WReSe4 [Cm], 2D sheet, 2L
functional: PBE+D3(BJ)
workfunction: 4.1 eV

AcH2 (actinium dihydride) [Fm-3m], (111) slab, d_slab = 6.7 Å
functional: LDA+SOC
workfunction: 2.5 eV

ZrOs [Pm-3m], (110) slab, d_slab = 13.9 Å
functional: LDA
workfunction: 4.5 eV

Pd3In, (100) film, about 8 Å thick ({110} on the underlying tetragonal axes), with Ta for the outermost In
functional: PBEsol
workfunction: 4.8 eV

Au3Mg2 [P-3m1], (0001) surface, 11.2 Å film
functional: PBEsol
workfunction: 3.6 eV

güggenite (MgCu2O3), (100) slab, d_slab = 6.1 Å
functional: PBE
workfunction: 4.6 eV

Nb2WVO8 [Cmm2], (010) slab, d_slab = 10.2 Å
functional: PBEsol
remark: not the ground state
workfunction: 4.3 eV

RuNi, thin (101)-oriented layer, around 8 Å thick, {111} surface in the parent cubic setting
functional: r2SCAN
workfunction: 5.2 eV

Cr2F3Cl3, Co-on-Cr substitution in a sheet, 25% Co doping
functional: PBEsol
remark: doubtful
workfunction: 6.4 eV

alpha-MnTe [P63/mmc], (11-20) surface, 6.3 Å film
functional: PBE
remark: not the ground state
workfunction: 4.5 eV
expt.: MnTe (P63/mmc): work function = 5.14 eV (film, UPS)

Ni3Sn4 [C2/m], (001) slab, d_slab = 5.1 Å
functional: PBE
workfunction: 4.3 eV

TiGeSi, (010) film, about 8 Å thick (on the ordered crystal's own axes)
functional: MS2
workfunction: 4.5 eV

Sb4S3SeTe2, neutral vacancy on the Te sublattice (6-fold site) in a sheet, simulation box of 20 atoms
functional: HSEsol
remark: doubtful: the k-mesh, or the interpolation on it, may be too coarse
workfunction: 4.8 eV

AuPb2Sn2 [Aea2], (100) surface, 13.9 Å film
functional: PBEsol
workfunction: 3.8 eV

TaW [Cmmm], (100) slab, d_slab = 14.4 Å
functional: PBEsol
workfunction: 4.1 eV

MoGeSi [I4mm], (110) slab, d_slab = 4.6 Å
functional: PBE
workfunction: 4.2 eV